| Formula | Symmetry | Case | Functional | Remark | Result |
|---|---|---|---|---|---|
| SrLaAgCu intermetallic | F-43m, cubic | - | GGA-PBEsol | - | electronic DOS in a window of about ±0.2 eV centered on the Fermi energy 0.761 states/eV per atom; mean Fermi speed 4.101 10⁵ m/s; GH 21.15 GPa; polycrystalline Young's modulus (Hill) 55.33 GPa; elastic stiffness coefficient c11 73.45 GPa; elastic stiffness coefficient c12 35.33 GPa |
| Zr2CuH2 | I4/mmm | on the lattice of Zr2PdH2 | GGA-PBEsol | - | electronic DOS in a window of about ±0.2 eV centered on the Fermi energy 0.677 states/eV per atom; polarization-averaged intraband plasma energy 4.187 eV; in-plane Drude plasma frequency 4.350 eV; intraband plasma energy for polarisation parallel to the c axis 3.841 eV; direction-averaged ρλ 10.44 10⁻¹⁶ Ω m²; basal-plane resistivity scaling figure of merit (ρ0λ) 9.554 10⁻¹⁶ Ω m² |
| NbAuPd intermetallic | Cmme, orthorhombic | - | SevenNet-0 (machine-learned potential) | - | elastic stiffness coefficient c11 155.2 GPa; elastic stiffness coefficient c12 165.3 GPa; elastic stiffness coefficient c13 170.3 GPa; elastic stiffness coefficient c33 182.4 GPa; elastic stiffness coefficient c44 47.70 GPa |
| wurtzite-stannite CdCu2Se4Si | - | +6.75% shear strain between [100] and [001] | PET-OMat-S (machine-learned potential) | without LO-TO splitting | highest Γ-point phonon frequency 394 cm⁻¹ |